Simulation summary

the aqueous cleavage of the Si-Ge bond of Si(GeH3)(OH)2-GeH3 (a cluster model of SiGe) by HF2⁻ with NH4⁺, 3 further explicit waters, etchant at 1 mol/L, its parts already together, associative path by LC-ωPBE-D3(BJ)/SMD//B3LYP-D4 (remark: this method missed its lab check; ωB97M-V's barriers for Ge and SiGe are far above those from measured etch rates) => largest free energy barrier at 25 °C measured from the reactants or any preceding minimum 60.9 kJ/mol, log10 of the Eyring rate constant per bond (s⁻¹) at 25 °C and 1 M preassociated etchant 2.1
aqueous Si(CH3)3-NHSiH3 + HF + H3O⁺ reaction (Si–N cleavage, SiCN cluster model), adduct-free direct pathway, 1 M etchant as a preformed complex, 3 added explicit waters by ωB97M-V/C-PCM//B3LYP-D4 (remark: this method missed its lab check; ωB97M-V's Si-N barriers are far below those from measured etch rates) => largest free energy barrier at 25 °C measured from the reactants or any preceding minimum 37.4 kJ/mol, log10 of the Eyring rate constant per bond (s⁻¹) at 25 °C and 1 M preassociated etchant 6.2
Si–Ge bond oxidation in SiH2(OH)-Ge(SiH3)3 (SiGe cluster model) by aqueous H2O2, 3 additional explicit waters, etchant concentration 1 mol L⁻¹, via a stepwise oxidation mechanism, not the lowest route located by LC-ωPBE-D3(BJ)/SMD//B3LYP-D4 (remark: this method missed its lab check; ωB97M-V's barriers for Ge and SiGe are far above those from measured etch rates) => largest free energy barrier at 25 °C measured from the reactants or any preceding minimum 117.1 kJ/mol
the aqueous cleavage of the Si-Si bond of Si(SiH3)(OH)2-SiH3 (a cluster model of silicon) by HF, 3 further explicit waters, etchant at 1 mol/L, associative path by PBE0-D3(BJ)/SMD//B3LYP-D4 (remark: this method missed its lab check) => largest free energy barrier at 25 °C measured from the reactants or any preceding minimum 73.2 kJ/mol, per-bond log10 TST rate (rate in s⁻¹) for 1 M etchant at T = 25 °C 0.0
H3O⁺-assisted hydrolysis of Sn(OH)3–OSn(OH)3 (a cluster mimicking SnO2) at the Sn–O bond in water, 2 additional explicit water molecules, 1 M etchant, hydrolysis by ωB97M-V/SMD//B3LYP-D4 (remark: this method missed its lab check; the metal has fewer neighbors than in many solids, so may react far more easily than its film; the metal may hold too few waters; ωB97M-V's barriers on metals are below measured ones; forms with a further bridge, which can be much lower, were left out) => largest free energy barrier at 25 °C measured from the reactants or any preceding minimum 55.0 kJ/mol, per-bond log10 TST rate (rate in s⁻¹) for 1 M etchant at T = 25 °C 3.2
silicon oxidation by aqueous H2O2 in the cluster approximation (Si-Si bond of Si(OH)2F-SiH3), microsolvated by 3 additional H2O, c(etchant) = 1 mol/L, oxidation in multiple steps by PBE0-D3(BJ)/SMD//B3LYP-D4 (remark: this method missed its lab check) => largest free energy barrier at 25 °C measured from the reactants or any preceding minimum 66.4 kJ/mol, per-bond log10 TST rate (rate in s⁻¹) for 1 M etchant at T = 25 °C 1.2
splitting of the silicon–hydrogen bond of Si(SiH3)(OH)2–H (a cluster mimicking silicon) by HF dissolved in water, plus 3 explicit H2O, etchant conc. 1 M, proceeding associatively by PBE0-D3(BJ)/SMD//B3LYP-D4 (remark: this method missed its lab check) => largest free energy barrier at 25 °C measured from the reactants or any preceding minimum 55.8 kJ/mol, per-bond log10 TST rate (rate in s⁻¹) for 1 M etchant at T = 25 °C 3.0
the aqueous cleavage of the Ga-P bond of Ga(OH)2(H2O)-PH2 (a cluster model of GaP) by acid hydrolysis with H3O⁺, no further explicit waters, etchant at 1 mol/L, hydrolysis by r2SCAN-D4/SMD//B3LYP-D4 (remark: this method missed its lab check; the metal has fewer neighbors than in many solids, so may react far more easily than its film; the metal may hold too few waters; with so few waters the separated reactants lie too high, so the etchant seems too reactive; ωB97M-V's barriers on metals are below measured ones) => largest free energy barrier at 25 °C measured from the reactants or any preceding minimum 65.2 kJ/mol, per-bond log10 TST rate (rate in s⁻¹) for 1 M etchant at T = 25 °C 1.4
aqueous cleavage of the Si-O bond of Si(OCH3)2(CH2OC(O)(C(CH3)(=CH2)))-OCH3 by acid hydrolysis with H3O⁺, plus 3 explicit H2O, etchant conc. 1 M, proceeding associatively by PBE0-D3(BJ)/SMD//B3LYP-D4 (remark: this method missed its lab check; probably too high, as the hydronium must stay beside the bond) => largest free energy barrier at 25 °C measured from the reactants or any preceding minimum 66.8 kJ/mol, per-bond log10 TST rate (rate in s⁻¹) for 1 M etchant at T = 25 °C 1.1
oxidative attack of CH3C(O)OOH on the Si–H bond of the SiGe model cluster SiH(GeH3)2-H in aqueous solution, one-step oxidation, [etchant] = 1 M, 3 extra explicit H2O by ωB97M-V/SMD//B3LYP-D4 (remark: this method missed its lab check; B3LYP-D4 and ωB97M-V disagree, so the saddle may be misplaced; probably too high, as this functional overestimates saddles with a long O-O bond) => largest free energy barrier at 25 °C measured from the reactants or any preceding minimum 144.4 kJ/mol, per-bond log10 TST rate (rate in s⁻¹) for 1 M etchant at T = 25 °C -12.5, Eyring log(k2/M⁻¹ s⁻¹) per bond at 25 °C and infinite dilution -12.5
the aqueous cleavage of the Ge-Si bond of Ge(SiH3)(OH)2-SiH3 (a cluster model of SiGe) by NH2O⁻, 3 further explicit waters, etchant at 1 mol/L, associative path by ωB97M-V/C-PCM//B3LYP-D4 (remark: this method missed its lab check; ωB97M-V's barriers for Ge and SiGe are far above those from measured etch rates) => largest free energy barrier at 25 °C measured from the reactants or any preceding minimum 77.6 kJ/mol, per-bond log10 TST rate (rate in s⁻¹) for 1 M etchant at T = 25 °C -0.8
hydrolytic cleavage of the silicon–oxygen bond of the SiO2 model compound Si(OH)3-OSi(OH)3 facilitated by aqueous H2SO4, 3 more waters included explicitly, 1 mol dm⁻³ etchant with its components already associated, proceeds associatively by ωB97M-V/SMD//B3LYP-D4 (remark: this method missed its lab check) => largest free energy barrier at 25 °C measured from the reactants or any preceding minimum 70.8 kJ/mol, log10 of the Eyring rate constant per bond (s⁻¹) at 25 °C and 1 M preassociated etchant 0.4
aqueous reaction of water with the SiO2 model cluster Si(OSiH3)2F-OSiH3 that breaks the Si–O bond, associative reaction in pure water with 3 more waters included explicitly by DLPNO-CCSD(T)/CBS//B3LYP-D4 plus ωB97M-V/SMD solvation (remark: this method missed its lab check) => largest free energy barrier at 25 °C measured from the reactants or any preceding minimum 82.6 kJ/mol, decadic logarithm of the Eyring–Polanyi rate per bond in s⁻¹ at 25 °C in neat water -1.7
the aqueous cleavage of the Nb-N bond of NbO(OH)2-NHNbO(OH)2 (a cluster model of the oxidised surface of a nitride of Nb) by HF with H3O⁺, 3 further explicit waters, etchant at 1 mol/L, its parts already together, a path on which the metal first binds the new group by ωB97M-V/SMD//B3LYP-D4 (remark: this method missed its lab check; the metal has fewer neighbors than in many solids, so may react far more easily than its film; the metal may hold too few waters; ωB97M-V's barriers on metals are below measured ones; forms with a further bridge, which can be much lower, were left out) => largest free energy barrier at 25 °C measured from the reactants or any preceding minimum 46.2 kJ/mol, log10 of the Eyring rate constant per bond (s⁻¹) at 25 °C and 1 M preassociated etchant 4.7
aqueous cleavage of the Si-N bond of SiCl(OH)2-NHSiH3 (a cluster model of nitride with leftover Cl) by HF with H3O⁺, 3 more waters included explicitly, 1 mol dm⁻³ etchant with its components already associated, proceeds associatively by ωB97M-V/C-PCM//B3LYP-D4 (remark: this method missed its lab check; ωB97M-V's Si-N barriers are far below those from measured etch rates) => largest free energy barrier at 25 °C measured from the reactants or any preceding minimum 38.1 kJ/mol, log10 of the Eyring rate constant per bond (s⁻¹) at 25 °C and 1 M preassociated etchant 6.1
rupture of the SiF-Si backbond by HF2⁻ in an aqueous medium at a dimer of Si(100) modeled as a Si9 cage with H termination, microsolvated by 3 extra waters, 1 mol/L etchant, associative route, not the most favorable path found by PBE0-D3(BJ)/SMD//B3LYP-D4 (remark: this method missed its lab check; rough, as a constrained structure stands in for a saddle) => largest free energy barrier at 25 °C measured from the reactants or any preceding minimum 82.3 kJ/mol
oxidation of the Si–Si bond in the silicon cluster model Si(OH)3-SiH3 by HO2⁻ in aqueous solution, microsolvated by 4 additional H2O, c(etchant) = 1 mol/L, oxidation in multiple steps by ωB97M-V/C-PCM//B3LYP-D4 (remark: this method missed its lab check) => largest free energy barrier at 25 °C measured from the reactants or any preceding minimum 45.6 kJ/mol, per-bond log10 TST rate (rate in s⁻¹) for 1 M etchant at T = 25 °C 4.8
Ga–P bond oxidation in GaCl2(H2O)-PH2 (GaP cluster model) by aqueous Br2, microsolvated by 3 additional H2O, c(etchant) = 1 mol/L, oxidation in multiple steps by PBE0-D3(BJ)/SMD//B3LYP-D4 (remark: this method missed its lab check; the metal has fewer neighbors than in many solids, so may react far more easily than its film; the metal may hold too few waters; ωB97M-V's barriers on metals are below measured ones) => largest free energy barrier at 25 °C measured from the reactants or any preceding minimum 21.7 kJ/mol, per-bond log10 TST rate (rate in s⁻¹) for 1 M etchant at T = 25 °C 9.0
aqueous cleavage of the Si-O bond of Si(OH)2-O in the ring Si(OH)2O(SiH2O)4 (a cluster model of SiO2) by acid hydrolysis with H3O⁺, plus 3 explicit H2O, etchant conc. 1 M, proceeding associatively by r2SCAN-D4/SMD//B3LYP-D4 (remark: this method missed its lab check; probably too high, as the hydronium must stay beside the bond) => largest free energy barrier at 25 °C measured from the reactants or any preceding minimum 82.3 kJ/mol, per-bond log10 TST rate (rate in s⁻¹) for 1 M etchant at T = 25 °C -1.6
wet-etch step in which aqueous HF2⁻ breaks the Si(OH)-Si bond at a Si(111)-like corner of the H-capped Si10 cage, plus 3 explicit H2O, etchant conc. 1 M, proceeding associatively by PBE0-D3(BJ)/SMD//B3LYP-D4 (remark: this method missed its lab check) => largest free energy barrier at 25 °C measured from the reactants or any preceding minimum 76.7 kJ/mol, per-bond log10 TST rate (rate in s⁻¹) for 1 M etchant at T = 25 °C -0.7
silicon oxidation by aqueous H2SO5 in the cluster approximation (Si-Si bond of Si(SiH3)(OH)2-SiH3), 3 additional explicit water molecules, 1 M preassociated etchant, single-step oxidation by LC-ωPBE-D3(BJ)/SMD//B3LYP-D4 (remark: this method missed its lab check; B3LYP-D4 and ωB97M-V disagree, so the saddle may be misplaced) => largest free energy barrier at 25 °C measured from the reactants or any preceding minimum 146.1 kJ/mol, log10 of the Eyring rate constant per bond (s⁻¹) at 25 °C and 1 M preassociated etchant -12.8
hydrolytic scission of the Si–N linkage of SiF3-NHSiH3, a molecular model of silicon nitride, facilitated by F⁻ in aqueous medium, plus 3 explicit H2O, etchant conc. 1 M, proceeding associatively by PBE0-D3(BJ)/SMD//B3LYP-D4 (remark: this method missed its lab check; another path, with a much lower barrier, may be taken instead; ωB97M-V's Si-N barriers are far below those from measured etch rates) => largest free energy barrier at 25 °C measured from the reactants or any preceding minimum 67.0 kJ/mol, per-bond log10 TST rate (rate in s⁻¹) for 1 M etchant at T = 25 °C 1.1
OH⁻-induced splitting of the Si–Si linkage in Si(SiH3)2(OH)-SiH3 (a molecular model of silicon) in water with N(CH3)4⁺ present, 3 more waters included explicitly, 1 mol dm⁻³ etchant with its components already associated, proceeds associatively by PBE0-D3(BJ)/SMD//B3LYP-D4 (remark: this method missed its lab check) => largest free energy barrier at 25 °C measured from the reactants or any preceding minimum 55.8 kJ/mol, log10 of the Eyring rate constant per bond (s⁻¹) at 25 °C and 1 M preassociated etchant 3.0
HF-mediated Si–N bond cleavage in the Si(NH2)(OH)2-N(SiH3)2 cluster model of SiN_x in water, microsolvated by 3 extra waters, 1 mol/L etchant, associative route, not the most favorable path found by LC-ωPBE-D3(BJ)/SMD//B3LYP-D4 (remark: this method missed its lab check; ωB97M-V's Si-N barriers are far below those from measured etch rates) => largest free energy barrier at 25 °C measured from the reactants or any preceding minimum 74.0 kJ/mol
aqueous cleavage of the Ge-Ge bond of GeH2(GeH3)-GeH3 (a cluster model of germanium) by acid hydrolysis with H3O⁺, reactants plus 3 explicit H2O, etchant conc. 1 M, direct non-adduct route by r2SCAN-D4/SMD//B3LYP-D4 (remark: this method missed its lab check; ωB97M-V's barriers for Ge and SiGe are far above those from measured etch rates) => largest free energy barrier at 25 °C measured from the reactants or any preceding minimum 181.7 kJ/mol, per-bond log10 TST rate (rate in s⁻¹) for 1 M etchant at T = 25 °C -19.0
aqueous cleavage of the Si-N bond of Si(SiH3)(NH2)2-NHSiH3 (a cluster model of silicon-rich nitride) by HF2⁻, microsolvated by 3 extra waters, 1 mol/L etchant, associative route, not the most favorable path found by LC-ωPBE-D3(BJ)/SMD//B3LYP-D4 (remark: this method missed its lab check; ωB97M-V's Si-N barriers are far below those from measured etch rates) => largest free energy barrier at 25 °C measured from the reactants or any preceding minimum 79.0 kJ/mol
aqueous oxidation of the Si-Si bond of SiH3-SiH3 (a cluster model of silicon) by H2SO5, 3 additional explicit water molecules, 1 M preassociated etchant, single-step oxidation by ωB97M-V/SMD//B3LYP-D4 (remark: this method missed its lab check) => largest free energy barrier at 25 °C measured from the reactants or any preceding minimum 136.2 kJ/mol, log10 of the Eyring rate constant per bond (s⁻¹) at 25 °C and 1 M preassociated etchant -11.1
the aqueous cleavage of the Si-N bond of SiF3-NHSiH3 (a cluster model of silicon nitride) by H3PO4 with H3O⁺, 3 further explicit waters, etchant at 1 mol/L, its parts already together, associative path by r2SCAN-D4/SMD//B3LYP-D4 (remark: this method missed its lab check; ωB97M-V's Si-N barriers are far below those from measured etch rates) => largest free energy barrier at 25 °C measured from the reactants or any preceding minimum 53.1 kJ/mol, log10 of the Eyring rate constant per bond (s⁻¹) at 25 °C and 1 M preassociated etchant 3.5
the aqueous cleavage of the Al-O bond of Al(OH)2(H2O)-OSi(OH)3 (a cluster model of a silicate of Al) by HCl, 3 further explicit waters, etchant at 1 mol/L, its parts already together, a path on which the metal first binds the new group by ωB97M-V/SMD//B3LYP-D4 (remark: this method missed its lab check; the metal has fewer neighbors than in many solids, so may react far more easily than its film; the metal may hold too few waters; ωB97M-V's barriers on metals are below measured ones; forms with a further bridge, which can be much lower, were left out) => largest free energy barrier at 25 °C measured from the reactants or any preceding minimum 42.2 kJ/mol, log10 of the Eyring rate constant per bond (s⁻¹) at 25 °C and 1 M preassociated etchant 5.4
aqueous oxidation of the Si-Si bond of SiH3-SiH3 (a cluster model of silicon) by H2O2 with HCl, 3 additional explicit water molecules, 1 M preassociated etchant, single-step oxidation by ωB97M-V/SMD//B3LYP-D4 (remark: this method missed its lab check) => largest free energy barrier at 25 °C measured from the reactants or any preceding minimum 141.4 kJ/mol, log10 of the Eyring rate constant per bond (s⁻¹) at 25 °C and 1 M preassociated etchant -12.0
hydrolytic scission of the Si–N linkage of Si(NH2)2F-NHSiH3, a molecular model of silicon nitride, facilitated by F⁻ in aqueous medium, microsolvated by 3 extra waters, 1 mol/L etchant, associative route, not the most favorable path found by ωB97M-V/C-PCM//B3LYP-D4 (remark: this method missed its lab check; ωB97M-V's Si-N barriers are far below those from measured etch rates) => largest free energy barrier at 25 °C measured from the reactants or any preceding minimum 76.4 kJ/mol
the aqueous cleavage of the Si-H bond of Si(GeH3)F2-H (a cluster model of SiGe) by HF, 3 further explicit waters, etchant at 1 mol/L, associative path by DLPNO-CCSD(T)/CBS//B3LYP-D4 plus ωB97M-V/SMD solvation (remark: this method missed its lab check) => largest free energy barrier at 25 °C measured from the reactants or any preceding minimum 62.4 kJ/mol, per-bond log10 TST rate (rate in s⁻¹) for 1 M etchant at T = 25 °C 1.9